DFT results

PuRbCl₆ (No. 163) / r2SCAN+U / sizes of spin moments (with spin-orbit coupling, Pu): 3.06 μB